Calculated properties

NaCa₂Ir₂O₇ (Cmc2₁, No. 36), (100) surface by r²SCAN+rVV10 -> work function 2.78 eV